DFT results

At the PBEsol ΔSCF on r2SCAN+rVV10 geometries level, a Cl atom (bonded to Al) of intact adsorbed AlCl3 on bare MgO(100) surface (coverage 0.71 × 10¹⁴ cm⁻²) (remark: its lab check passed, but had no case like this) shows a core-level Cl 2p3/2 binding energy (from the vacuum level of the adsorbate-free surface, calibrated to one measured line) of 203.79 eV.
At the r2SCAN ΔSCF on r2SCAN+rVV10 geometries level, a Cl atom (in ClSi; bonded to Si) of reacted SiCl2 (split into ClSi (on Cu) and Cl (on Cu)) on pristine copper (111) substrate (coverage 1.14 × 10¹⁴ cm⁻²) (remark: its lab check passed, but had no case like this; other products may be lower) shows a core-level Cl 2p3/2 binding energy (from the Fermi level, calibrated to one measured line) of 199.13 eV.
At the PBEsol ΔSCF on r2SCAN+rVV10 geometries level, a Cl atom (in ClGa; bonded to Ga) of reacted GaCl3 (split into ClGa (on Ru) and 2 × Cl (on Ru)) on (2×2)-O_hcp/Ru(0001) at θ_O = 0.25 (coverage 0.99 × 10¹⁴ cm⁻²) (remark: its lab check passed, but had no case like this; other products may be lower) shows a core-level Cl 2p3/2 binding energy (from the Fermi level, calibrated to one measured line) of 198.49 eV.
According to r2SCAN ΔSCF on r2SCAN+rVV10 geometries, a Cl atom (bonded to B) of intact adsorbed BCl3 on (101) face of alpha-cristobalite SiO2 carrying 4.9 hydroxyls per square nanometre as single silanols (coverage 0.61 × 10¹⁴ cm⁻²) (remark: its lab check passed, but had no case like this) has a core-level Cl 2p3/2 binding energy (from the vacuum level of the adsorbate-free surface, calibrated to one measured line) of 204.79 eV.
At the r2SCAN ΔSCF on r2SCAN+rVV10 geometries level, a Cl atom (bonded to Hf; accepting an H bond from O; one of 4 alike) of intact adsorbed HfCl4 on hydroxylated α-Al2O3(0001) termination with 15.3 μ-OH/nm² (coverage 0.73 × 10¹⁴ cm⁻²) (remark: its lab check passed, but had no case like this) shows a core-level Cl 2p3/2 binding energy (from the vacuum level of the adsorbate-free surface, calibrated to one measured line) of 202.12 eV.
At the HSE06 ΔSCF on r2SCAN+rVV10 geometries level, a Cl atom (bonded to Si of the surface) of reacted BCl3 (split into BCl2HO (with OH from the slab, with no bond to the surface) and Cl (on Si)) on Si(100)(2×1) with 0.5 ML OH and 0.5 ML H paired on each dimer, with OH confined to one side of the row (coverage 0.85 × 10¹⁴ cm⁻²) (remark: its lab check passed, but had no case like this; other products may be lower) shows a core-level Cl 2p3/2 binding energy (from the vacuum level of the adsorbate-free surface, calibrated to one measured line) of 203.61 eV.
According to r2SCAN ΔSCF on r2SCAN+rVV10 geometries, a Cl atom (bonded to 3 Mo of the surface) of adsorbed atomic Cl on pristine molybdenum (110) substrate (coverage 0.89 × 10¹⁴ cm⁻²) has a core-level Cl 2p3/2 binding energy (from the Fermi level, calibrated to one measured line) of 199.36 eV.
According to RPBE ΔSCF on r2SCAN+rVV10 geometries, a Cl atom (bonded to 2 Ti of the surface) of reacted HCl (split into Cl (on Ti) and H (on Si and Ti)) on bare C54-TiSi2(001) (coverage 0.64 per nm²) (remark: its lab check passed, but had no case like this; the thin slab distorts; the surface is metastable, as it has a lower form; includes a rearrangement of the slab; other products may be lower) has a core-level Cl 2p3/2 binding energy (from the Fermi level, calibrated to one measured line) of 198.76 eV.
At the HSE06 ΔSCF on r2SCAN+rVV10 geometries level, a Cl atom (in ClH4HfN2; bonded to Hf; accepting an H bond from N) of the adsorbed product of the step N-HfCl2(NH2)* + NH3 → N-HfCl(NH2)2* + HCl (earlier: HfCl4 binds at N-H and loses Cl as HCl, then NH3 replaces the grafted group's Cl with NH2, releasing HCl) on β-Si3N4 (0001) facet functionalized with NH2 at 6.0/nm² and NH at 6.0/nm² (coverage 0.67 × 10¹⁴ cm⁻²) (remark: its lab check passed, but had no case like this; the product may have lower forms) shows a core-level Cl 2p3/2 binding energy (from the vacuum level of the adsorbate-free surface, calibrated to one measured line) of 201.64 eV.
At the PBEsol ΔSCF on r2SCAN+rVV10 geometries level, a Cl atom (bonded to Hf of the surface; accepting an H bond from O) of reacted HCl (split into Cl (on Hf) and H (on O)) on bare monoclinic HfO2(001) (coverage 0.95 per nm²) (remark: its lab check passed, but had no case like this; the surface is metastable, as it has a lower form; other products may be lower) shows a core-level Cl 2p3/2 binding energy (from the vacuum level of the adsorbate-free surface, calibrated to one measured line) of 204.46 eV.
At the PBEsol ΔSCF on r2SCAN+rVV10 geometries level, a Cl atom (bonded to 3 Rh of the surface) of the adsorbed product of the step MoO2Cl2 → MoO2Cl* + Cl* on bare Rh(111) (coverage 1.01 per nm²) (remark: its lab check passed, but had no case like this; the product may have lower forms) shows a core-level Cl 2p3/2 binding energy (from the Fermi level, calibrated to one measured line) of 198.65 eV.
At the HSE06 ΔSCF on r2SCAN+rVV10 geometries level, a Cl atom (bonded to Si, and to Al of the surface; one of 2 alike) of intact adsorbed SiH2Cl2 on bare AlN(10-10) surface (coverage 1.08 × 10¹⁴ cm⁻²) (remark: its lab check passed, but had no case like this; at best metastable, as a reacted form is lower) shows a core-level Cl 2p3/2 binding energy (from the vacuum level of the adsorbate-free surface, calibrated to one measured line) of 206.47 eV.
According to RPBE ΔSCF on r2SCAN+rVV10 geometries, a Cl atom (bonded to Al) of intact adsorbed AlCl3 on pristine iridium (111) substrate (coverage 0.98 × 10¹⁴ cm⁻²) (remark: its lab check passed, but had no case like this) has a core-level Cl 2p3/2 binding energy (from the Fermi level, calibrated to one measured line) of 198.22 eV.
At the r2SCAN ΔSCF on r2SCAN+rVV10 geometries level, a Cl atom (bonded to B, and to Si of the surface) of intact adsorbed BCl3 on clean NiSi(010) (Pnma setting, b the shortest axis) (coverage 0.89 × 10¹⁴ cm⁻²) (remark: its lab check passed, but had no case like this; the thin slab distorts; the surface is metastable, as it has a lower form; at best metastable, as a reacted form is lower) shows a core-level Cl 2p3/2 binding energy (from the Fermi level, calibrated to one measured line) of 199.44 eV.
According to r2SCAN ΔSCF on r2SCAN+rVV10 geometries, a Cl atom (bonded to Si and Co of the surface) of reacted SiMeCl3 (split into CH3Cl2Si (on Co and Si) and Cl (on Co and Si)) on Si-terminated bare CoSi2(111) surface (outermost trilayer Si-Co-Si) (coverage 0.91 × 10¹⁴ cm⁻²) (remark: its lab check passed, but had no case like this; other products may be lower) has a core-level Cl 2p3/2 binding energy (from the Fermi level, calibrated to one measured line) of 198.85 eV.
At the RPBE ΔSCF on r2SCAN+rVV10 geometries level, a Cl atom (bonded to C; one of 4 alike) of gaseous carbon tetrachloride (CCl4) (free gas-phase molecule) shows a core-level Cl 2p3/2 binding energy (from the vacuum level, calibrated to one measured line) of 206.76 eV and a core-level Cl 2p3/2 binding-energy shift (relative to Cl bonded to H in gaseous HCl) of -0.63 eV.